Calculated properties

| Formula | Case | Method | Log10 of the forward rate constant in s⁻¹ (200 °C) | Log10 of the forward rate constant in s⁻¹ (300 °C) | Log10 of the forward rate constant in s⁻¹ (400 °C) | Log10 of the backward rate constant in s⁻¹ (300 °C, per site at unit coverages) |
|---|---|---|---|---|---|---|
| the reaction Al(Me-amd)(CH3)* → Al(CH3)* + Me-amd* on Ru(10-11) | Me-amd: N,N'-dimethylacetamidinate | harmonic transition-state theory on RPBE//rev-vdW-DF2 | 8.6 | 9.4 | 9.9 | 5.7 |